formula	space group	theory	calculated absorption threshold measured from the band-gap energy [eV]	direct absorption onset at α = 10 μm⁻¹ [eV]	α at 589 nm (direct transitions only) [per μm]	ideal solar conversion efficiency of a 0.5 micron thick PV cell without phonon-assisted absorption [%]
Mo2Ba5N7	#2	r²SCAN shifted to the HSE06 gap	0.13	3.25	1.8	23.3